Computed values

Task: estimate the revTPSS result for trigonal ordered Sn1.5Ge0.5C in P3m1, #156 (biaxial ε_∥ = -2.4%, (0001) plane) (remark: doubtful).
Answer: density of states within about 0.4 eV of the Fermi level 0.278 states/eV per atom

Q: What does SCAN give for CrMoN2 in Cm (+1.2% biaxial strain in the (100) plane) (remark: doubtful: the cells may differ in a second way, such as a distortion that only some of them made, so their differences needn't come from the stated change)?
A: The density of states within about 0.4 eV of the Fermi level is 0.492 states/eV per atom.